{"formula": "TiN(001)/amorphous HfO2/TiN(001) with an excess of 5.2 O atoms nm⁻²", "case": "Ti atom (bonded to 1 C at 1.99 Å and 5 N at 2.09 to 2.32 Å; bonded to the added C; 2.0 Å into the electrode from the electrode's outer plane) at interstitial C (in the electrode's outer plane) in a stack", "xc": "r2SCAN ΔSCF", "remark": "atoms' shifts narrowly missed their lab check; one small model of the interface; the stack has a lower, rebuilt form; includes a wider rearrangement of the stack; atoms move off their sites", "change in the same atom's Ti 2p binding energy on introducing the defect [eV]": -0.17}